r2SCAN predicts that orthorhombic PrNiIn4 (space group Cmcm) has a spin polarisation of the current, negative for the minority spin of 0.00 %, a lowest plasma frequency of any direction of 3.10 eV, a highest plasma frequency of any direction of 4.74 eV, a resistivity times mean free path of 20.1 10⁻¹⁶ Ω m², a resistivity times mean free path, along the best axis of 15.6 10⁻¹⁶ Ω m² and a resistivity times mean free path, along the worst axis of 31.5 10⁻¹⁶ Ω m².